Computed values

1. Sm2NiBi4 (space group P-4m2): r2SCAN (remark: 4f moments left out) magnetic moment 0.00 μB/atom
2. Cs3Cd2Cl2F5 (space group I4/mmm, no. 139): PBEsol magnetic moment 0.00 μB/atom